At the r2SCAN+rVV10 level, Li2TcBr6 [R-3, #148] shows a hole effective mass in the ab plane of 4.9 m₀ and a mh* (∥ c) of 3.9 m₀.
According to r2SCAN+rVV10, (ClF2)(AsF6) [C2/c, #15] has a hole mass mh at 6 degrees from [101] of 15 m₀, a hole mass mh at 6 degrees from [10−1] of 16 m₀ and a hole effective mass along the b axis of 20 m₀.
At the r²SCAN level, Ba7H12F2 [P-6] shows a hole effective mass in the ab plane of 7.8 m₀ and a mh* (∥ c) of 1.7 m₀.
At the r2SCAN+rVV10 level, Hg2TeBr3 [P21/c, #14] shows a hole effective mass at 15 degrees from the crystallographic c direction of 1.1 m₀, a hole effective mass at 15° from the a* axis of 2.6 m₀ and a hole effective mass along the b axis of 5.1 m₀.
At the r2SCAN+rVV10 level, Sr2ScGaSe5 [Cmc21, #36] shows a hole effective mass along the b axis of 0.71 m₀, a hole eff. mass (a direction) of 1.8 m₀ and a mh* (∥ c) of 2.0 m₀.
According to r2SCAN+rVV10, SOBr2 [Pca21, #29] has a hole effective mass along the b axis of 5.4 m₀, a mh* (∥ c) of 7.8 m₀ and a hole eff. mass (a direction) of 17 m₀.
At the r²SCAN level, K3InSi2O7 [P63/mmc, #194] shows a hole effective mass in the ab plane of 1.4 m₀.
According to r2SCAN+rVV10, NaSeBr4 [P-1, #2] has a hole eff. mass (a direction) of 0.14 m₀, a hole effective mass at 10° from the b axis of 2.3 m₀ and an effective hole mass along a direction tilted 2° from the normal to the a–b plane of 34 m₀.
According to r²SCAN, Cs2CdV2O6Cl2 [Cm, #8] has a hole effective mass at 41° from the a axis of 0.75 m₀ and an effective hole mass along a direction tilted 41° from the normal to the a–b plane of 0.82 m₀.
At the r2SCAN+rVV10 level, C20H28N6O6S2 [P-1] shows a hole effective mass along the b axis of 4.8 m₀ and a hole effective mass at 15° from the a* axis of 14 m₀.
At the r²SCAN level, K4RhO5 [I4, #79] shows a mh* (∥ c) of 42 m₀.
At the r2SCAN+rVV10 level, Al(HPO4)(H2PO4)·4H2O [P21, #4] shows a mh* (∥ c) of 5.7 m₀ and a hole effective mass along the b axis of 30 m₀.
According to r2SCAN+rVV10, TbTmS2Cl2 [Pmm2, #25] has a hole effective mass along the b axis of 0.22 m₀ and a hole eff. mass (a direction) of 1.2 m₀.
According to r2SCAN+rVV10, Li2TlScCl6 [R-3, #148] has a hole effective mass in the ab plane of 2.6 m₀ and a mh* (∥ c) of 0.74 m₀.
According to r2SCAN+rVV10, Pb2Te3 [C2/c, #15] has a hole effective mass at 11° from the a axis of 0.15 m₀, a hole effective mass along the b axis of 0.40 m₀ and an effective hole mass along a direction tilted 11° from the normal to the a–b plane of 1.0 m₀.
According to r²SCAN, Cs2CdH4 [Pnma, #62] has a hole eff. mass (a direction) of 1.5 m₀, a mh* (∥ c) of 3.8 m₀ and a hole effective mass along the b axis of 8.9 m₀.
According to r2SCAN+rVV10, Ag2InCl5 [Cm, #8] has a hole effective mass at 4° from the a axis of 1.2 m₀, a hole effective mass along the b axis of 2.4 m₀ and an effective hole mass along a direction tilted 4° from the normal to the a–b plane of 19 m₀.
At the r2SCAN+rVV10 level, MnScInTe3 [Cmcm] shows a hole eff. mass (a direction) of 0.45 m₀, a hole effective mass along the b axis of 0.56 m₀ and a mh* (∥ c) of 1.2 m₀.
At the r2SCAN+rVV10 level, Tl3Pb2UTe6 [C2/m, #12] shows a hole effective mass at 4° from the a axis of 0.93 m₀, a hole effective mass along the b axis of 1.1 m₀ and an effective hole mass along a direction tilted 4° from the normal to the a–b plane of 4.5 m₀.
At the r2SCAN+U level, La2AlCrO6 [C2/m] shows a hole effective mass at 5° from the a* axis of 2.7 m₀, a hole effective mass along the b axis of 5.3 m₀ and a hole effective mass at 5 degrees from the crystallographic c direction of 5.4 m₀.
According to r²SCAN, Sr4Ti3Nb2O15 [R-3m, #166] has a hole effective mass in the ab plane of 2.1 m₀ and a mh* (∥ c) of 2.6 m₀.
At the r²SCAN level, Zn4MnSe5 [P3m1, #156] shows a hole effective mass in the ab plane of 0.72 m₀.
At the r2SCAN+rVV10 level, K3TiCl7 [Cm, #8] shows a hole effective mass along [101] of 1.8 m₀.
At the r²SCAN level, parafransoletite (Ca3Be2(HPO4)2(PO4)2·4H2O) shows a hole mass mh at 23 degrees from [011] of 15 m₀, a hole mass mh at 9 degrees from [1−10] of 26 m₀ and a hole mass mh at 13 degrees from [11−1] of 38 m₀.